Simulation summary

Compound, System, Theory, Remark, Result
"initially bare anatase TiO2(101), after replacing 2.6 O per nm² by 2 Br each", "reaction O(surface) + Br2(g) → 2 Br(surface) + 1/2 O2(g), 1.16 nm² cell", RPBE//r2SCAN+rVV10, not checked against measurements, average reaction energy from zero to this coverage 1.12 eV
reaction Ru(cymene)(tmm)* → Ru(cymene)* + tmm* on Ru(0001), "cymene: p-cymene, tmm: trimethylenemethane", harmonic transition-state theory on r2SCAN+rVV10//rev-vdW-DF2, "the same calculation in rev-vdW-DF2 missed its lab check on barriers; the path may rise further; only an estimate, as no saddle converged", "lg(k_fwd/s⁻¹) at 200 °C 0.1; lg(k_fwd/s⁻¹) at 300 °C 2.3; lg(k_fwd/s⁻¹) at 400 °C 4.0; log10(k_rev/s⁻¹) at 300 °C, per site at unit coverages -24.6; log10 of the reaction probability per incident gas molecule at 300 °C 0.0"
"otherwise H-covered Si(001)-2×1, with one C atom in the nearest like top site that isn't bonded to the site", "reaction SiHCl3(g) → SiHCl2* + Cl* (dissociative adsorption) at the two atoms of one dimer (bare Si and bare Si), 2.36 nm² cell", RPBE//r2SCAN+rVV10, not checked against measurements, reactant adsorption energy (negative if bound) 0.27 eV; ΔE_rxn from the separated reactants to the product -1.59 eV
"atomic I adsorbed on hydroxylated α-Al2O3(0001), with 15.3 bridging OH per nm²", coverage of 0.73 × 10¹⁴ cm⁻², r2SCAN+rVV10, not checked against measurements, E_ads (negative for stable adsorption) -0.86 eV; adsorption energy relative to ½ I2 0.18 eV
the gas-phase dissociative ionization e⁻ + ScCl2(NCO) → ScCl(NCO) + Cl⁺ + 2 e⁻, -, B2GP-PLYP-D3(BJ)//ωB97X-D3(BJ), not checked against measurements, thermodynamic energy threshold E_thr at 0 K 18.29 eV
perovskite SrHfO3 with 1 Sr for Hf and 1 O vacancy in 8 formula units, "lowest arrangement found, stress-free, space group P1, pseudocubic axes a ≤ b ≤ c", GGA-PBEsol, not checked against measurements; includes local shifts around the defects, avg. Hf polar shift ∥ a 0.058 angstrom; b component of the average Hf polar displacement 0.017 angstrom; average c-axis polar displacement of hafnium atoms 0.034 angstrom; ionic polarization P_ion (nominal charges) 12.1 μC/cm²
beta-gallium oxide, "Ca at the Ga position, charge state -1, on the octahedral gallium site", r²SCAN, -, distance from Ca to each of its 5th through 6th closest O neighbors 2.31 angstrom; bond-stretching force constant k between Ca and its 5th through 6th closest O atoms 3.4 eV/Å²
"vacancy-compensated Nd-doped Pca2₁ ZrO2, Nd on 6.25% of cation sites and vacancies on 1.56% of O sites", "(111) film, εxx = εyy = 0%, single SQS cell (Zr30Nd2O63)", r2SCAN+rVV10, -, mean Bader net atomic charge on neodymium 2.20 e; mean Bader net atomic charge on zirconium 2.68 e; mean Bader net atomic charge on oxygen -1.35 e
formation of [Cu(C2H3O2)(H2O)5]⁺ from [Cu(H2O)6]²⁺ and C2H3O2⁻ with release of H2O in aqueous solution, "ligand, in any protonation state: acetate", r2SCAN-D4/SMD//B3LYP-D4 with no outer waters, the same calculation in ωB97M-V/SMD missed its lab check; the method's mean absolute error on like measurements is 8.8 log units, log stability constant (log₁₀ K) at 25 °C 12.2
amorphous In-Zn oxide (In:Zn = 1:2), "In atom (bonded to 5 O; 3.16 Å from the defect) at an O vacancy holding one H (charge +1; as H on metal; the missing O was bonded to 1 In and 2 Zn; nearest metals Zn at 1.9 Å, In at 2.0 Å, Zn at 2.0 Å, In at 3.2 Å and Zn at 3.3 Å)", HSE06 on r2SCAN geometries, "such values missed their lab check, which had only other elements; a learned potential made the glass", ¹¹⁵In C_Q 323 MHz
initially bare a-HfO2 with 10.0 HCl adsorbed per nm², "reaction HCl(g) → HCl(surface, split or whole), in-plane supercell area: 1.20 nm2", RPBE//r2SCAN+rVV10, "not checked against measurements; a rebuilt layer, which a real surface needn't reach; one patch of a glass that a learned potential made", average reaction energy from zero to this coverage -0.49 eV; interval-averaged reaction energy (coverage from 7.5/nm² to the current coverage) 0.08 eV
tausonite (strontium titanate), Mg at an interstitial site, HSE06 + a hydrogenic model with r2SCAN's band mass, a lower state may be missing; the host's gap is unsure; this method missed its lab check, double donor level (2+/+) above Ev 3.33 eV; double donor level (2+/+) below Ec 0.00 eV; donor level (+/0) above Ev 3.33 eV; donor level (+/0) below Ec 0.00 eV